Calculated properties

We ran SevenNet-l3i5 (machine-learned potential) on Ag4BaAs2 (space group R-3m) and found that its volume per atom is 23 A^3/atom. When Cs2IrBr5 (space group P4/mmm) is calculated with PBEsol, the volume per atom is 36 A^3/atom. When CaSbO3 (space group C2/m) (cell parameters taken from BaSbO3) is calculated with HSE06, the calculated smallest valence-to-conduction band gap at the same k-point is 2.805 eV. We ran PET-OMAD-S (machine-learned potential) on MgHgSn2Sb4 (space group I-4) and found that its minimum optical phonon frequency ω_min at the Γ point (imaginary modes negative) is 24.66 cm-1. We ran LDA on NaCdPS4 (space group I-4) and found that its calculated smallest valence-to-conduction band gap at the same k-point is 3.107 eV. When ordered In0.75Ga0.25PO4 (space group C2) is calculated with r²SCAN, the CBM effective mass is 0.31 m_0. We ran PBEsol on Ti8AgAuAl6 (space group I4/mmm) and found that its volume per atom is 16 A^3/atom. We ran PBEsol+SOC on Mn3FePt4 (space group P4/mmm) (remark: not the ground state) and found that its average DOS within approximately ±0.2 eV of the Fermi level is 0.624 states/eV per atom, its largest local magnetic moment (spin contribution) is 3.769 μB and its max. abs. orbital moment on a single atom is 0.073 μB. We ran r²SCAN on TaWV2C4 (space group C2/m) (on the lattice of ZrWV2C4) and found that its Hill-averaged shear modulus G_H is 187.7 GPa, its Hill-averaged Young's modulus is 456.8 GPa, its ν_VRH is 0.217, its polycrystalline P-wave velocity is 7.069 km/s, its polycrystalline transverse sound velocity is 4.250 km/s and its elastic-constant Debye temperature T_D is 643.6 K. We ran PBEsol+DMFT on Ru2Cu7Al3 (space group I-4m2) (+3% biaxial strain parallel to (001)) and found that its maximum long-time d-shell magnetic moment in the paramagnetic phase is 0.285 μB, its maximum equal-time d-shell moment is 1.471 μB and its quasiparticle mass enhancement is 1.183. We ran vdW-DF-C09 on Li2CrBr4 (space group C2/m) (+1.6% biaxial strain parallel to (010)) and found that its largest local magnetic moment (spin contribution) is 3.708 μB. When NiWSe4 (space group P2/c) is calculated with HSE06, the calculated band gap E_g is 0.0 eV. We ran EAM (force field) on WPd7 (space group I4/mmm) and found that its minimum optical phonon frequency ω_min at the Γ point (imaginary modes negative) is 87.02 cm-1. We ran r²SCAN on YNi2B2C (space group I4/mmm) (applied [001]–[100] shear of +3%) and found that its average DOS within approximately ±0.2 eV of the Fermi level is 0.482 states/eV per atom, its strain energy is 1.991 meV atom⁻¹ and its shear stress is 2.002 GPa. When Ca3CdNb2O9 (space group P-3m1) is calculated with HSE06 (remark: doubtful), the hole effective mass m_h* harmonically averaged over directions is 1.542 m_0. We ran PBEsol on V2FeCo3 (space group C2) and found that its volume per atom is 11 A^3/atom.